Simulation summary

At the rSCAN level, tetragonal Na$_2$Cs$_2$SeIBr [I4mm] (remark: doubtful: it includes the strain energy of another functional's geometry) shows an enthalpy of formation of -1.55 eV/atom.